Calculated properties

At the DFT-r2SCAN level, the neutral Pt vacancy in Ca1 Pt1 Si1 (#198) shows a change in net spin moment caused by a single vacancy of 0.00 Bohr magnetons.

At the DFT-r2SCAN level, the neutral Pt vacancy in Mg1 Pt2 Sc3 (#26) shows a change in net spin moment caused by a single vacancy of 0.00 Bohr magnetons.